Simulation summary

(100) monoclinic Cu$_4$Au$_2$Pt$_3$ surface (C2/m), 16.0 Å thick by HSE06 → work function φ 4.73 eV
(110) cubic IrNbTaTi surface (F-43m), 11.2 Å thick by HSE06 → work function φ 4.49 eV
Sc3AsTe (P21/m), (010) surface, 3.9 Å film by PBEsol → work function φ 3.43 eV
(100) tetragonal SnIn$_2$Ti$_5$ surface (I4/mmm), 6.2 Å thick by HSE06 → work function φ 4.24 eV
(10-10) hexagonal BiAgCa surface (P6$_3$mc), 8.3 Å thick by PBEsol → work function φ 4.21 eV
(10-11) AlB2-type YB$_2$ surface (P6/mmm), 6.8 Å thick by r2SCAN → work function φ 3.36 eV
(11-20) rhombohedral CuAu$_3$Mg$_4$ surface (R-3m), 6.8 Å thick by HSE06 → work function φ 4.01 eV
ZrTi2VN4 (R-3m), (11-20) surface, 7.5 Å film by PBEsol → work function φ 3.16 eV
TaOI2, neutral I vacancy (site 1 of 2) in a sheet, 32-atom cell by HLE16 (remark: doubtful) → work function φ 5.42 eV
(11-20) trigonal NiPdCo$_4$ surface (P3m1), 7.6 Å thick by r2SCAN → work function φ 4.49 eV
(110) tetragonal Ti$_2$ZrC$_3$ surface (I4/mmm), 6.7 Å thick by HSE06 → work function φ 4.06 eV
(110) tetragonal RuTa$_4$ surface (I4/m), 10.2 Å thick by rev-vdW-DF2 → work function φ 4.29 eV
(100) Ru2HoSi2 surface (I4/mmm), 4.1 Å film by PBEsol → work function φ 4.32 eV
(100) monoclinic Cu$_2$RuY$_8$ surface (C2/m), 8.1 Å thick by SG4 → work function φ 2.95 eV
SnMgP, thin (10-11)-oriented layer, roughly 8 angstroms thick, using the ordered phase's crystallographic axes, outermost tin atoms replaced by silicon by PBEsol → work function φ 4.65 eV
(110) tetragonal NiCo$_3$Mn$_4$ surface (P4/mmm), 4.0 Å thick by r2SCAN → work function φ 3.88 eV